Computed values

At the rev-vdW-DF2 level, Ag2HfSe3 [Imm2] shows an elastic Debye temperature of 116.5 K.

At the DFT (PBEsol) level, AlCdAgS3 [Cm] shows an elastic Debye temperature of 251.4 K.

At the DFT (PBEsol) level, Cd2Zn3SeTe4 [R3m] shows an elastic Debye temperature of 199.6 K.

At the DFT-LDA level, Ga2ZrMg [P4/mmm] shows an elastic Debye temperature of 423.6 K.

At the DFT (PBEsol) level, ordered Cs0.25K0.25Rb0.5MgBi [I4mm] shows an elastic Debye temperature of 154.5 K.

At the DFT (PBEsol) level, TiW2Ta2 [C2/m] shows an elastic Debye temperature of 294.6 K.

At the DFT (PBEsol) level, RhIr2V [P4/mmm] shows an elastic Debye temperature of 502.4 K.

According to DFT (PBEsol), Ca2SeH2 [I4/mmm] has an elastic Debye temperature of 394.0 K.

At the HSE06 hybrid DFT level, KFr2AsH2F4 [I4/mmm] shows an elastic Debye temperature of 202.5 K.

According to DFT (PBEsol), MgScY2 [P4mm] has an elastic Debye temperature of 245.9 K.

According to HSE06 hybrid DFT, W2TaZrSi2 [Fmm2] has an elastic Debye temperature of 398.4 K.

At the DFT (PBEsol) level, HfTiCN [Pmn21] shows an elastic Debye temperature of 599.1 K.

At the Stillinger-Weber (force field) level, Hg2CdSe3 [Cmc2_1] shows an elastic Debye temperature of 190.9 K.

According to HSE06 hybrid DFT, SnRbAs [P3m1] has an elastic Debye temperature of 188.2 K.

According to DFT (PBEsol), SnThRb2S4 [P2/m] has an elastic Debye temperature of 235.7 K.

At the PET-OMat-S+D3(BJ) (machine-learned potential) level, RbPN2 [I4/mcm] shows an elastic Debye temperature of 217.5 K.

According to rev-vdW-DF2, MgPb2S3 [P-3m1] has an elastic Debye temperature of 262.5 K.

According to DFT (PBEsol), AlCuPtNi [Pmmm] has an elastic Debye temperature of 408.5 K.

At the BEEF-vdW level, KLaS2 [P63/mmc] shows an elastic Debye temperature of 268.7 K.

According to DFT (PBEsol), ordered SrTe0.25Se0.75 [P4/mmm] has an elastic Debye temperature of 249.1 K.

At the DFT (PBEsol) level, ScMo5 [Cmmm] shows an elastic Debye temperature of 431.8 K.

At the DFT (PBEsol) level, CdPt5 [C2/m] shows an elastic Debye temperature of 258.8 K.

According to PET-OMat-S (machine-learned potential), Ca5Sr3N4Se [Cm] has an elastic Debye temperature of 272.3 K.

According to r2SCAN meta-GGA, HfMg4Ge3O12 [P-1] has an elastic Debye temperature of 692.3 K.

At the DFT (PBEsol) level, Pd10MoTa [C2/m] shows an elastic Debye temperature of 364.6 K.

According to r2SCAN meta-GGA, Rh2WMg [P4/mmm] has an elastic Debye temperature of 395.2 K.

At the WC level, AlKS2 [R-3m] shows an elastic Debye temperature of 442.3 K.

At the DFT (PBEsol) level, ordered Mg0.5Hg0.25Zn0.25Se [Pmm2] shows an elastic Debye temperature of 207.6 K.

According to HISS, InSrGeH [P3m1] has an elastic Debye temperature of 305.0 K.

At the DFT (PBEsol) level, Hf2BiNaO6 [R3] shows an elastic Debye temperature of 398.4 K.

At the PET-OMAD-S (machine-learned potential) level, Sn2PdAg5 [I4/mmm] shows an elastic Debye temperature of 184.9 K.

At the HSE06 hybrid DFT level, Cu2Ba [P6/mmm] shows an elastic Debye temperature of 202.8 K.